First-principles data

MGGAC run on NaCdAsO₄ in I4̄, at the lattice parameters of NaZnAsO₄ finished: calculated min. direct gap = 3.796 eV